crystal  symmetry  system  experiment  theory  remark  result
lead titanium vanadium oxide (Pb2TiVO6)  Pmm2, #25  -  -  DFT-LDA  -  volume 11 Å³/atom
cadmium indium aluminum oxide (CdInAlO4)  R3m, #160  under 4.5 GPa pressure  -  GGA-PBE  -  change in volume -2.862 %
indium aluminum oxide (InAlO3)  R3c, #161  -  -  GGA-PBEsol  -  formation energy -2.3 eV/atom
Pt5SSe5Te4  P3m1, #156  -3% (0001) biaxial strain  -  PBE+D3(BJ)  -  volume 21 Å³/atom
F5IPb3  Cmc21, #36  under 4.5 GPa pressure  -  GGA-PBEsol  -  calculated band gap 3.2 eV
titanium molybdenum nitride (TiMoN2)  P63/mmc, #194  (0001) in-plane biaxial strain of -3%, no out-of-plane cell relaxation  -  GGA-PBEsol  -  calculated band gap 0.0 eV
manganese gallium aluminum oxide (Mn4GaAlO7)  P63/mmc, #194  -  -  PBE+U  -  net magnetic moment 0.0 μB/atom
GeHf2O8Si  I-4m2, #119  -  -  GGA-PBE  -  hole mass (harmonic mean over directions) 2.598 m_e
CoFe intermetallic  Cmm2, #35  +1.5% (010) biaxial strain  -  GGA-PBEsol  -  longest distance from Co to its first shell of neighbours 2.451 Å; strain normal to the (010) plane -1.182 %
Br6CsGe2Rb  Pm, #6  -  -  GGA-PBEsol  doubtful  hole mass (harmonic mean over directions) 1.512 m_e
Br2PbSbSc  P-6m2, #187  -  -  LAK  -  mean electron effective mass 0.42 m_e
Al5AsP4  I-4, #82  -  -  r²SCAN  -  lowest optical phonon at the zone centre (negative if imaginary) 148.3 cm⁻¹
magnesium gallium aluminum oxide (MgGaAlO4)  Imma, #74  +2% (001) biaxial strain  -  DFT-LDA  -  calculated band gap 3.3 eV
Ga5AlAs6  P3m1  -1.6% uniaxial strain along [1-100]  -  GFN1-xTB (tight binding)  -  energy relative to the unstrained cell 1.138 meV/atom; uniaxial stress, positive in tension -1.054 GPa
scandium cadmium indium oxide (ScCdInO4)  R3m, #160  -  -  r²SCAN  -  hole mass (harmonic mean over directions) 2.137 m_e
19H-silicon carbide  -  +1.5% (11-20) biaxial strain  unstrained SiC (phase not stated): hole mass = 1 m_e  r²SCAN  -  hole mass (harmonic mean over directions) 0.697 m_e; energy relative to the unstrained cell 8.102 meV/atom; mean in-plane stress, positive in tension 8.300 GPa